Computed values

crystal; system; functional; remark; mean Ti polar displacement along the a axis [Å]; mean polar off-centring of titanium along the b axis [Å]; mean Ti polar displacement ⟨uc⟩ [Å]
rutile TiO₂ supercell (16 formula units) with 1 B and 1 Ta substituting for Ti atoms; minimum-energy configuration among those examined, no residual stress, sp. gr. P1, rutile parent-cell axes (a ≤ b); LDA; "not checked against measurements; the rutile cell can't hold a distortion that may lower it; undoped rutile TiO2 comes out much too soft; includes local shifts around the defects"; 0.010; 0.024; 0.013
rutile TiO2 with 1 C for Ti in 16 formula units; stress-free, space group Cm, the ideal rutile cell's axes a ≤ b; LDA; "not checked against measurements; undoped rutile TiO2 comes out much too soft; includes local shifts around the defects"; 0.007; 0.042; 0.000
rutile TiO₂ supercell (16 formula units) with 3 V and 1 Li substituting for Ti atoms; minimum-energy configuration among those examined, no residual stress, sp. gr. P1, rutile parent-cell axes (a ≤ b); r²SCAN+rVV10; "not checked against measurements; functionals disagree on whether it's polar; undoped rutile TiO2 comes out much too soft; includes local shifts around the defects"; 0.001; 0.005; 0.036